ωB97M-V//ωB97X-D3(BJ) predicts that gaseous ZnI2 (name: zinc diiodide) has an E(cation, optimized) − E(cation, neutral geometry) of -0.10 eV and an energy of the optimised anion relative to the vertically formed anion of -0.96 eV. ωB97M-V//ωB97X-D3(BJ) gives gaseous InH(OH) (name: hydrido(hydroxo)indium) an E(cation, optimized) − E(cation, neutral geometry) of -1.04 eV and an energy of the optimised anion relative to the vertically formed anion of -0.39 eV. ωB97M-V//ωB97X-D3(BJ) gives gaseous TaCl2Br (name: bromodichlorotantalum) (remark: a ground state's spin is unsure) an E(cation, optimized) − E(cation, neutral geometry) of -0.30 eV and an energy of the optimised anion relative to the vertically formed anion of -0.24 eV. ωB97M-V//ωB97X-D3(BJ) predicts that gaseous TaCl2I (name: dichloroiodotantalum) (remark: a ground state's spin is unsure) has an E(cation, optimized) − E(cation, neutral geometry) of -0.21 eV and an energy of the optimised anion relative to the vertically formed anion of -0.27 eV. ωB97M-V//ωB97X-D3(BJ) predicts that gaseous OPh (name: phenoxyl radical) has an E(cation, optimized) − E(cation, neutral geometry) of -0.15 eV and an energy of the optimised anion relative to the vertically formed anion of -0.07 eV. ωB97M-V//ωB97X-D3(BJ) predicts that gaseous BCl2(acac) (name: (acetylacetonato)dichloroborane) has an E(cation, optimized) − E(cation, neutral geometry) of -0.56 eV and an energy of the optimised anion relative to the vertically formed anion of -0.35 eV. ωB97M-V//ωB97X-D3(BJ) gives gaseous SiF3(OCH2CF3) (name: trifluoro(2,2,2-trifluoroethoxy)silane) an E(cation, optimized) − E(cation, neutral geometry) of -1.12 eV. ωB97M-V//ωB97X-D3(BJ) gives gaseous GaMe(hfac) (name: (hexafluoroacetylacetonato)(methyl)gallium) an E(cation, optimized) − E(cation, neutral geometry) of -0.51 eV.